Computed values

According to HSE06, Pb_Mg in cubic MgAg₂Zn (space group Fm3̄m) (on 1 of 8 sublattice sites) has a ΔE_sub of 1.2 eV.